GFN1-xTB (tight binding) run on NbSSe [#160], (0001) plane strained biaxially by -1.6% finished: density of electronic states g(E) within roughly 0.2 eV on either side of the Fermi level = 1.387 states/eV per atom, mean Fermi speed = 1.328 10⁵ m/s, strain-induced change in total energy = 2.816 meV atom⁻¹, ⟨σ∥⟩ (tension positive) = -1.953 GPa